DFT results

We ran HSE on Ga2Al3SbP4 [Cm] and found that its ΔH_f is -0.5 eV atom⁻¹.

We ran optB88-vdW on the (100) surface of MgLaPdSi2 [I-4m2] (10.4 Å film) and found that its work function is 3.9 eV.